First-principles data

formula; space group; system; theory; remark; result
Fe2MgO8P2; #1; neutral O vacancy, Wyckoff position 1a at (0.81, 0.37, 0.38), O-rich limit; r2SCAN+U; -; defect formation enthalpy ΔH_f 4.68 eV
beta-molybdenum disilicide; #180; P on the Si site; r2SCAN with HSE06 band edges; -; "E(+1/0) - E_VBM 0.54 eV; E_CBM - E(+1/0) 0.00 eV"
Al4O9Sr3; #2; neutral Sr vacancy, under Sr-rich conditions, 2i site with fractional coordinates 0.31, 0.21, 0.46; r²SCAN; -; defect formation enthalpy ΔH_f 9.65 eV
(11-1)-oriented LuO3Y surface; #5; O termination above YO, O and 2 Y, from the bulk band edges; r²SCAN; -; ionisation energy 5.04 eV
Sc2Se2Te; #71; N on the Te site, in the growth environment that most promotes this defect; r2SCAN+rVV10 with HSE06 band edges; -; E_form (E_F at midgap) 2.35 eV
(01-11)-oriented A-lanthana surface; -; O termination above La; r²SCAN; -; "energy of occupied surface states above the valence band maximum 0.24 eV; mean in-plane tensile surface stress 1.4 N/m"
(001)-oriented CdTe2Zn surface; #115; half a layer of Zn termination above Te, from the bulk band edges; HSE; -; ionisation energy 5.47 eV
AsRuTa; #216; As vacancy; r2SCAN with HSE06 band edges; -; "E(+1/0) - E_VBM 0.74 eV; E_CBM - E(+1/0) 0.59 eV; E(0/-1) - E_VBM 0.85 eV; E_CBM - E(0/-1) 0.48 eV; E(-1/-2) - E_VBM 1.04 eV; E_CBM - E(-1/-2) 0.28 eV"
B5O12Tm3; #53; N on the O site, 4g site at (0.25, 0.34, 0.25); HSE; "further charges may be stable; 4f levels left out"; "E(0/-1) - E_VBM 1.95 eV; E_CBM - E(0/-1) 5.22 eV"
SrCa3Hf4O12; Pm; Li on Sr's site; r2SCAN with HSE06 band edges; further charges may be stable; "number of unpaired electrons (q = +1) 0.00; number of unpaired electrons (q = 0) 1; number of unpaired electrons (q = -1) 0.00"
CdGeN2 (cadmium germanium nitride); #122; Ge on the Cd site; r2SCAN with HSE06 band edges; further charges may be stable; "E(+2/+1) - E_VBM 1.96 eV; E_CBM - E(+2/+1) 0.06 eV; E(+1/0) - E_VBM 2.01 eV; E_CBM - E(+1/0) 0.02 eV"
IrVTe4; Cm; -; r2SCAN+rVV10; -; "shortest V–Te bond length 2.56 Å; shortest Ir–Te bond length 2.65 Å"